Simulation summary

Y₂BiSbO₈ in No. 65 / PBEsol / lowest optical phonon at the zone centre (negative if imaginary): 72.49 cm⁻¹
CoPtCuAl₅ in No. 99 / MACE-MPA-0 (machine-learned potential) / lowest optical phonon at the zone centre (negative if imaginary): 57.37 cm⁻¹
In₅N₃P₂ in No. 160 / PET-OMat-S (machine-learned potential) / lowest optical phonon at the zone centre (negative if imaginary): 36.20 cm⁻¹
BaLaPd₂P₂ in No. 164 / PBEsol / lowest optical phonon at the zone centre (negative if imaginary): 68.86 cm⁻¹